Simulation summary

According to DFT-PBEsol, a (010)-oriented Ge2NiPt surface (Pmc21, no. 26) (11.9 Å thick film) has a ⟨dNN⟩ of 2.391 Å, a film thickness (nucleus to nucleus) of 10.47 Å and a shortest interatomic contact of 2.358 Å.
At the DFT-PBE level, the N_O defect in Cu2O2Sr (I41/amd, no. 141) (doped with 12.5% nitrogen) shows a length of lattice vector a of 5.556 Å, a lattice parameter c of 9.851 Å and an average of the 2 shortest interatomic distances from the doping site of 1.809 Å.
At the DFT-PBE level, GaSb shows an average volume per atom of 30.0 Å³/atom.
At the DFT-PBE level, the As_Te defect in CCa3Te (Pm-3m, no. 221) (doped with 25% arsenic) shows a length of lattice vector a of 4.986 Å, an average of the 12 shortest interatomic distances from the doping site of 3.460 Å and a change in average atomic volume of -2.220 %.
At the PBE+D3 level, Ag3Br2I (I4/mmm, no. 139) shows a directional harmonic mean hole mass ⟨1/mh*⟩⁻¹ of 0.390 m₀.
According to rVV10, a 2D sheet of ordered W0.5Mo0.5O3 (Pm, no. 6) (1 monolayer) has an enthalpy of formation of -2.13 eV atom⁻¹.
At the PET-OMat-S (machine-learned potential) level, the (100) surface of TiPtSi2 (Pmn21) (8.1 Å film) shows a γ_surf of 1.13 J/m2.
At the r2SCAN+SOC level, Pt3Th (P63/mmc, no. 194) shows a density of states N(E) averaged over approximately EF ± 0.4 eV of 0.257 states/eV per atom.
According to HSE06@PBE, a (100)-oriented CdTe3Zn2 surface (I-4m2, no. 119) (11.0 Å thick film) has a CBM depth below vacuum of 3.28 eV.
At the DFT-PBEsol level, a (11-20)-oriented CInZr2 MAX phase surface (P63/mmc, no. 194) (8.3 Å thick film) shows a ⟨dNN⟩ of 2.407 Å, a film thickness (nucleus to nucleus) of 6.533 Å and a shortest interatomic contact of 2.149 Å.
At the LAK level, a thin (10-10)-oriented layer of AlAs (thickness of about 14 Å, with substitution of the outermost As by P) shows a CBM depth below vacuum of 3.64 eV.
At the optB88-vdW level, the La_K defect in Hg2K (Imma, no. 74) (1/8 substitution) shows a density of states N(E) averaged over approximately EF ± 0.4 eV of 0.526 states/eV per atom.